First-principles data

the asymmetric 48.9° grain boundary (1 -4 0)/(-10 -2 7) (Σ51) in CsCl-type ScAl was studied in PBEsol (remark: not checked against measurements; a lower structure may exist; may depend on the cell's size), where its interfacial energy of the grain boundary equals 0.78 J/m². the aqueous-phase reaction of H2O with SiH(SiH₃)₂-SiH₃ (Si cluster model) that breaks the Si-Si bond (3 further explicit waters, in pure water, direct path with no adduct) was studied in ωB97M-V/SMD//B3LYP-D4 (remark: this method missed its lab check; the change with temperature is unreliable), where its Gibbs free energy of activation ΔG‡ at 80 °C for the greatest climb from the reactants or any previously reached minimum equals 149.2 kJ mol⁻¹, its log₁₀(k_TST/s⁻¹) per bond (pure H₂O, 80 °C) equals -9.2, its Gibbs free energy of activation ΔG‡ at 160 °C for the greatest climb from the reactants or any previously reached minimum equals 160.9 kJ mol⁻¹ and its log₁₀(k_TST/s⁻¹) per bond (pure H₂O, 160 °C) equals -6.4. gaseous RuH2(CO)⁺ (doublet, rearranged, cation of: carbonyldihydridoruthenium) was studied in ωB97X-D3(BJ) (remark: a ground state's spin is unsure), where its d_min(Ru–H) equals 1.645 Å and its internuclear separation R(Ru–C) equals 1.859 Å. Within transition-state theory on ωB97M-V//PBE0-D3(BJ), the gas-phase reaction AlF3 + H2S → AlF2(SH) + HF (remark: not checked against measurements; the saddle lies below the separated products; the barrier from the reactants' complex may be much higher) is found to have a log10 of the effective first-order rate constant in s⁻¹ for 100 Pa of coreactant at 200 °C of 0.3, a log10 of the effective first-order rate constant in s⁻¹ for 100 Pa of coreactant at 300 °C of 1.5 and a log10 of the effective first-order rate constant in s⁻¹ for 100 Pa of coreactant at 400 °C of 2.4. An O atom (bonded to 1 In, 1 Ga and 2 Zn; 3.50 Å from the defect) at an O vacancy (charge +2; the missing O was bonded to 2 Ga and 1 Zn; nearest metals Zn at 2.2 Å, Ga at 2.3 Å, Ga at 2.6 Å, Zn at 3.3 Å and Zn at 3.5 Å) in amorphous 1:2:1 indium-gallium-zinc oxide was studied in r2SCAN (remark: not checked against measurements; a learned potential made the glass; without the cell's charged background, about 0.2 eV higher per unit of positive charge; with the core hole its sign may differ), where its initial-state contribution to the O 1s binding energy shift from the average over O atoms in the defect-free film equals 0.14 eV and its initial-state ΔBE(O 1s) vs. the same atom without the defect equals 0.04 eV. Within rev-vdW-DF2//r²SCAN+rVV10, the reaction H* + H* → H2(g) (recombinative desorption) at neighbouring atoms of two dimers in one row (Si-H and Ge-H) on otherwise clean silicon (001)-(2×1) surface (2.36 nm² cell) (remark: not checked against measurements; the reference surface relaxed to a lower form) is found to have a reaction energy to the separated products of 1.00 eV, a reaction energy to the adsorbed products, before desorption of 0.94 eV and a desorption energy of the gas-phase product of 0.07 eV. An Al interstitial (Alᵢ) in t-zirconia (with the pure elements as reservoirs) was studied in r²SCAN with HSE06 band edges (remark: a lower state may be missing; not checked against measurements), where its defect formation energy at mid-gap equals -1.59 eV and its most stable charge state with the Fermi level at midgap equals 3 e. P42/nmc-phase HfO₂ whose cation sites are 6.25% Sr and whose O sites are 3.12% vacant, the vacancies compensating the dopant (stress-free, one quasi-random Hf30Sr2O62 cell) was studied in r2SCAN (remark: the same calculation in r2SCAN+rVV10 missed its lab check; the tetragonal cell is distorted, and is tetragonal only on average), where its energy relative to the polar o-phase (Pca2_1) equals -12.2 meV per formula unit. O-site-doped ZnO (P63mc, [F]/([F]+[O]) = 2.78%, N_F = 1.2×10²¹ cm⁻³) (periodic array of neutral dopants, at the undoped r2SCAN lattice, no spin-orbit coupling) was studied in HSE06 on r²SCAN geometries (remark: not checked against measurements), where its EF − EC (undoped host with the same number of electrons in jellium) equals 1.214 eV. Within RPBE//r²SCAN+rVV10, the reaction NiCl* + F* + HCl(g) → NiCl2* + HF(g) at a top Ni atom (originally bonded to 5 F) on NiF₂ (110) (1.20 nm² cell) (remark: not checked against measurements; a state may be metastable) is found to have a reaction energy for uptake of the ligand of 0.15 eV. A Ga atom (neighbours O at 1.82, 1.86 and 1.89 Å; nearest metal Ga at 3.19 Å; 1.73 Å from the defect) with the most spin in its sphere at an O vacancy (charge +1; the missing O was bonded to 1 In, 1 Ga and 1 Zn; nearest metals Ga at 1.7 Å, Zn at 2.1 Å, In at 2.4 Å, Zn at 3.0 Å and Ga at 3.5 Å) in glassy InGaZnO₄ was studied in HSE06 on r²SCAN geometries (remark: a learned potential made the glass; this form is never the stable one in HSE06), where its s-orbital spin population in the atom's PAW sphere equals 0.112 electrons, its p-projected spin density integrated over the atomic PAW sphere equals 0.117 electrons and its local d spin magnetization in the PAW sphere equals 0.006 electrons. dissociation of adsorbed CH₂CHCHC into CHCHCHC* and H* on Al-terminated RuAl(100) was studied in RPBE//rev-vdW-DF2, where its activation barrier relative to the adsorbed reactant equals 1.31 eV. Within PBEsol, iron-doped HfO₂, monoclinic P21/c polymorph, 18.8% cation-site substitution, 4.69% of O sites vacant as compensation (stress-free, one quasi-random Hf26Fe6O61 cell) (remark: not checked against measurements) is found to have a shortest pseudocubic lattice parameter of 5.095 Å, an intermediate pseudocubic lattice constant of 5.118 Å and a largest of the three pseudocubic cell lengths of 5.265 Å. Within rev-vdW-DF2, MeCHO adsorbed on bare Ru(0001) (coverage 0.99 per nm², intact) (remark: at best metastable, as a reacted form is lower in r2SCAN+rVV10) is found to have a shortest bond from adsorbate C to surface Ru of 2.19 Å. Within ωB97X-D3(BJ), the gas-phase oxidative addition Ni(CO)3 + SiH4 → NiH(SiH3)(CO)3 (remark: a species has a lower, rearranged form) is found to have a reaction entropy change ΔS at 298 K and a pressure of 1 bar of -143.5 J/(mol K) and a ΔZPE of reaction of 6.5 kJ mol⁻¹. The reaction Si-H + NH3 → Si-NH2 + H2 of one molecule with one Si-H bond in amorphous Si₃₆N₂₂C₂₈H₅₄ (SiCN:H, [H] = 39 at.%) (at one 1.5 Å bond picked for a low transition state, with the attacked Si bonded to 2 H, 1 N and 1 C, and the leaving H to 1 Si) was studied in PBE0-D3(BJ) on r²SCAN+rVV10 geometries (remark: barely checked against measurements; the glass is a bond-switching model; probably about 0.2 eV too low, to judge by coupled cluster on molecules; the highest of 2 saddles), where its reaction barrier measured from the free molecule and the empty glass equals 0.83 eV and its activation energy relative to the molecule's lowest-energy state next to the bond equals 1.21 eV. An O atom (bonded to 1 In and 2 Ga; 3.80 Å from the defect) at an O vacancy holding one H (charge +1; as H on metal; the missing O was bonded to 3 In and 1 Ga; nearest metals In at 2.1 Å, Ga at 2.2 Å, In at 2.3 Å, In at 2.7 Å and Zn at 3.0 Å) in amorphous 4:1:1 indium-gallium-zinc oxide was studied in HSE06 on r²SCAN geometries (remark: such values missed their lab check; a learned potential made the glass), where its ¹⁷O QCC (C_Q) equals 4.71 MHz. Within PBEsol, the asymmetric 54.0° grain boundary (-2 -11 8)/(-4 -1 2) (Σ63) in fcc Cu (remark: not checked against measurements) is found to have an interfacial energy of the grain boundary of 1.01 J/m². Within HSE06 on r²SCAN geometries, an extra Al atom in amorphous SiBCN with 8% H (charge +1, Fermi level at mid-gap, mean over cells' lowest sites) (remark: not checked against measurements; the glass is a bond-switching model; the guest binds to a flaw of the glass in some cells; the glass settled further in some cells) is found to have a solution energy relative to an isolated Al atom of -5.73 eV. Zr on the Sc site (Zr_Sc) in ScAl₇N₈ (Cm) (an ordered alloy, with the pure elements as reservoirs) was studied in rev-vdW-DF2 with HSE06 band edges (remark: not checked against measurements), where its defect formation energy at mid-gap equals 0.65 eV and its most stable charge state with the Fermi level at midgap equals 1 e. Within rev-vdW-DF2, Rh(CH₃NC(CH₃)NCH₂)(CO)₂(ads) on Rh(111) (remark: a bond is so stretched that an adsorbate may be little more than its pieces; a ligand is bound by another atom than usual) is found to have a shortest adsorbate-surface Rh-Rh bond length of 2.57 Å, a shortest N–Rh bond length between adsorbate and surface of 2.10 Å, a shortest C–Rh bond length between adsorbate and surface of 1.98 Å, a longest Rh-C bond length in the adsorbate of 2.09 Å, a longest C-N bond length in the adsorbate of 1.47 Å and a d(C–C) in the adsorbate of 1.50 Å. Fe diffusion by exchange with a vacancy in titanium disilicide (TiSi₂) (Fddd) (on Ti's site, paired with a vacancy of Ti, axes a < b < c) was studied in optB86b-vdW on r²SCAN geometries, where its magnetic moment of Fe at the transition state equals 0.0 μB. Mo(CH3C(CH2)(CH3)N)((CH3)3CN)(N(CH3)2)2 adsorbed on Mo(111) was studied in optB88-vdW//rev-vdW-DF2 (remark: the same calculation in rev-vdW-DF2 missed its lab check), where its formation energy relative to Mo(s), CH₄(g), NH₃(g) and H₂(g) equals 5.72 eV. Within ωB97M-V/SMD//B3LYP-D4 with no outer waters, the aqueous conversion of [Co(H3SiO4)(H2O)5]⁺ (octahedral, quartet, ligand bound by 1 O, protonated at O ×3) to [Co(H3SiO4)(H2O)4]⁺ (trigonal bipyramidal, quartet, ligand bound by 1 O, protonated at O ×3) (balanced by liquid water; ligand, in any protonation state: silicate) (remark: not checked against measurements) is found to have a standard Gibbs energy change at 25 °C of 16.1 kJ mol⁻¹. Within rev-vdW-DF2//r²SCAN+rVV10, the reaction OH(surface) + HBr(g) → Br(surface) + H2O(g) on OH-covered anatase TiO₂(001) with 4.7 nm⁻² on-top OH, after one-for-one Br-for-OH exchange of 4.7 OH nm⁻² (1.28 nm² cell) (remark: not checked against measurements) is found to have a mean energy change of the reaction on going from zero to this coverage of -0.05 eV and an incremental reaction energy, averaged from 3.1 per nm² up to this coverage of -0.03 eV. Within r²SCAN with semicore states, an O atom (bonded to 2 In and 2 Zn at 1.94 to 2.15 Å) in amorphous In-Zn oxide (In:Zn = 1:3) (defect-free, quenched sample 4) (remark: such values missed their lab check; a learned potential made the glass; the sign means little, as η is near 1) is found to have a ¹⁷O QCC (C_Q) of -2.01 MHz. F on O's site next to a vacancy of Al in θ-Al2O3 (C2/m) (in its lowest form at each charge) was studied in HSE06 (remark: not checked against measurements), where its shift of the defect formation energy on -1.5% hydrostatic volume change, q = -2, Fermi level pinned at the valence band maximum equals -52 meV, its shift of the defect formation energy on +1.5% hydrostatic volume change, q = -2, Fermi level pinned at the valence band maximum equals 34 meV, its ΔE_form (-2% biaxial strain, (001) plane, q = -2, EF at VBM) equals -487 meV, its ΔE_form (+2% biaxial strain, (001) plane, q = -2, EF at VBM) equals 381 meV, its strain-induced shift in formation energy for charge state q = -2 with EF at the valence band maximum, uniaxial stress along [100], ε = -1% equals 46 meV and its strain-induced shift in formation energy for charge state q = -2 with EF at the valence band maximum, uniaxial stress along [100], ε = +1% equals -50 meV. Within r²SCAN-D4//ωB97X-D3(BJ), the gas-phase ion-pair formation e⁻ + RuCp → Ru⁺ + Cp⁻ + e⁻ (remark: not checked against measurements; an atom's spin-orbit lowering may be too small) is found to have a 0 K thermochemical threshold energy of 8.94 eV. Within r2SCAN, a Zn atom (bonded to 4 O; 2.52 Å from the defect) at an O vacancy holding two H (charge +2; as one H on metal and a hydroxyl; the missing O was bonded to 1 Ga and 3 Zn; nearest metals Ga at 1.8 Å, Zn at 2.1 Å, Zn at 2.3 Å, Zn at 2.8 Å and Zn at 3.3 Å) in amorphous 1:3:6 indium-gallium-zinc oxide (remark: not checked against measurements; a learned potential made the glass; the structure isn't a minimum in HSE06; without the cell's charged background, about 0.2 eV higher per unit of positive charge; with the core hole its sign may differ) is found to have an initial-state contribution to the Zn 1s binding energy shift from the average over Zn atoms in the defect-free film of -0.02 eV and an initial-state ΔBE(Zn 1s) vs. the same atom without the defect of 0.25 eV. wz-AlN with Si and compensating vacancies on 18.8% and 6.25% of the cation lattice sites, respectively (stress-free, one quasi-random Al36Si9N48 cell) was studied in r²SCAN+rVV10, where its static dielectric constant perpendicular to c at fixed strain equals 7.95 and its static dielectric tensor component ε33 at fixed strain equals 9.74. Within r2SCAN, an O atom (bonded to 2 In and 2 Zn; 2.82 Å from the defect) at interstitial H (charge -1; as H on metal; nearest metals Zn at 1.6 Å, Zn at 1.7 Å, Zn at 2.9 Å, In at 2.9 Å and Ga at 3.0 Å) in amorphous 5:1:3 indium-gallium-zinc oxide (remark: such values missed their lab check; a learned potential made the glass; usually not the lowest form at this charge) is found to have a ¹⁷O QCC (C_Q) of -2.26 MHz and an asymmetry ηQ of the quadrupole coupling tensor of 0.77. A Zr atom (in C4H14N3Zr; bonded to 3 N, and to 2 N of the surface) of the adsorbed product of the step N-Zr(NMe2)3* + NH3 → N-Zr(NH2)(NMe2)2* + HNMe2 (earlier: Zr(NMe2)4 binds at N-H and loses NMe2 as HNMe2) on β-Si₃N₄(0001) surface with 6.0 NH₂ and 6.0 NH groups per nm² (coverage 0.67 per nm²) was studied in r²SCAN+rVV10 (remark: the product may have lower forms), where its shortest Zr–N bond length equals 2.06 Å, its max. Zr-N bond distance equals 2.14 Å, its smallest r(Zr–N) to a substrate atom equals 2.16 Å, its longest Zr–N bond length to the surface equals 2.59 Å and its height relative to the topmost heavy atom of the surface before adsorption equals 1.5 Å.